- dissociation of adsorbed CO into C and O adatoms on Rh(211) with 5.6 preadsorbed C atoms per nm², cell cross-section 1.07 nm^2: RPBE//rev-vdW-DF2 (remark: the surface itself rearranges; the layer has a lower arrangement that the search missed; the layer rearranges into a lower form than its reference) activation energy from the adsorbed reactant 3.01 eV, reverse barrier referenced to the products adsorbed separately 1.32 eV
- alpha-Al<sub>2</sub>O<sub>3</sub>, Al-site Pt, charge 0, spin 1/2, about C1 symmetry, nucleus: O with 4 Al at 1.82 to 2.01 Å, 4.26 Å from the atom with the most spin: r2SCAN on HSE06 geometries (remark: the sign means little, as η is near 1) ¹⁷O quadrupolar coupling constant C<sub>Q</sub> 2.05 MHz
- amorphous In-Ga-Zn-O (In:Ga:Zn = 3:1:1), In atom (bonded to 6 O; to 5 O without the defect; 3.14 Å from the defect) at an O vacancy (charge +2; the missing O was bonded to 4 In; nearest metals In at 2.2 Å, In at 2.6 Å, In at 2.7 Å, In at 3.1 Å and In at 3.6 Å): r2SCAN meta-GGA (remark: not checked against measurements; a learned potential made the glass; without the cell's charged background, about 0.2 eV higher per unit of positive charge; with the core hole its sign may differ) In 1s XPS binding energy shift (initial-state approximation) referenced to the mean of all In sites in the defect-free film 0.30 eV, In 1s binding energy shift in the initial-state approximation, relative to the same atom without the defect -0.15 eV
- AsTa (I4<sub>1</sub>md, tetragonal), free-standing 1.17 nm thick (001) film, asymmetric slab of 8 atomic layers, ordered F adlayer (8.4 atoms/nm²) on the Ta-terminated top surface, 300 K, transport along the lower-conductivity in-plane <100> direction: r2SCAN meta-GGA (remark: not checked against measurements) ballistic conductance per unit width at E − E<sub>F</sub> = -0.2 eV 4.23 G₀/nm, ballistic conductance per unit width at E − E<sub>F</sub> = -0.1 eV 3.39 G₀/nm, ballistic conductance per unit width at E − E<sub>F</sub> = +0.1 eV 2.09 G₀/nm, ballistic conductance per unit width at E − E<sub>F</sub> = +0.2 eV 3.80 G₀/nm
- a-HfOF<sub>2</sub>, reaction Hf* + 4 F* + 2 H2(g) → Hf vacancy + HfH2F2(g) + 2 HF(g) at a top Hf atom (originally bonded to 6 F), 1.39 nm^2 surface supercell: r2SCAN+rVV10 (remark: this method missed its lab check on which materials etch; one site of one small amorphous model) overall reaction energy per removed atom 7.46 eV
- m-HfO<sub>2</sub>, complex formed by Hf-site Nb and O-site S, charge -1, spin 1, on the O site with 3 Hf at a mean 2.08 Å, about C1 symmetry, nucleus: O with 2 Hf at 2.02 to 2.05 Å and 1 Nb at 2.16 Å, 2.16 Å from the atom with the most spin: HSE06 hybrid DFT isotropic ¹⁷O HFCC 2.00 MHz, axial component of the ¹⁷O hyperfine tensor, (A∥ − A<sub>iso</sub>)/2 -1.49 MHz, N↑ − N↓ in the atom's Voronoi cell 0.058 electrons, s-orbital spin population in the atom's PAW sphere -0.001 electrons, p-projected spin magnetization within the atom's PAW sphere 0.008 electrons
- hydrogen interstitial near the h-BN–1L WSe<sub>2</sub> interface, 0.5 Å into the monolayer WSe2 from interface 2, bonded to 1 N at charge +1, bonded to 1 B at charge -1, Fermi level at the VBM of monolayer WSe2, against H2 molecules: r2SCAN+rVV10 (remark: one site in one model; includes a wider rearrangement of the stack; not converged with the cell's size; not checked against measurements) defect formation energy in charge state +1 0.63 eV
- amorphous In-Ga-Zn-O (In:Ga:Zn = 3:2:1), In atom (bonded to 5 O; 2.83 Å from the defect) at interstitial H (charge +1; as a hydroxyl; nearest metals Ga at 2.5 Å, In at 2.6 Å, In at 2.8 Å, In at 3.1 Å and In at 3.3 Å): HSE06 on r2SCAN geometries (remark: such values missed their lab check, which had only other elements; a learned potential made the glass) ¹¹⁵In C_Q 120 MHz
- aqueous [Ti(C6H4O2)2(OH)2]²⁻, distorted octahedral, singlet, ligand bound by 4 phenolic O; ligand, in any protonation state: catecholate: B3LYP-D4/C-PCM with no outer waters O-H bond distance (most positive H) 0.968 angstrom, zero point energy E<sub>ZP</sub> 521.2 kJ/mol, titanium coordination number (CN) 6
- β-Ga2O3 (C2/m), Fe on Ga's site next to Zn on Ga's site, charge +1, spin 3/2, on the Ga site with 4 O at a mean 1.84 Å and the Ga site with 6 O at a mean 2.00 Å, about C1 symmetry, nucleus: Fe with 6 O at 1.72 to 2.00 Å, part of the defect and with the most spin: HSE06 hybrid DFT (remark: transition-metal guests' couplings missed their lab check; the ground state is unsure; the orbital term is left out, and may be large) principal component of the ⁵⁷Fe hyperfine tensor (smallest in absolute value) -11.5 MHz, principal component of the ⁵⁷Fe hyperfine tensor (second largest in magnitude) -14.1 MHz, largest-magnitude principal component of A(⁵⁷Fe) -15.8 MHz, core-electron contribution to the iron-57 contact hyperfine constant -31.1 MHz
- Ni (Fm-3m, cubic), kink in the step along [011] on the (100) surface, from the unreconstructed (11 -2 1) vicinal surface, kink spacing 7.3 Å, terrace width 9.0 Å: r2SCAN+rVV10 on rescaled PBEsol geometries (remark: this method missed its lab check) mean thermal kink spacing x<sub>0</sub> (independent-kink estimate, 25 °C) 220 nm
- Ru_i in amorphous TiSi<sub>2</sub>O<sub>6</sub>, in charge state 0, mean value across supercells: r2SCAN meta-GGA (remark: a learned potential made the glass) Bader charge of Ru in the initial state of the migration 0.58 e, total magnetization at the starting point of the migration path 1 μB, d<sub>min</sub>(Ru–X), X = any atom, migration initial state 2.02 angstrom, E<sub>strain</sub>(IS) of the amorphous host, migration 1.11 eV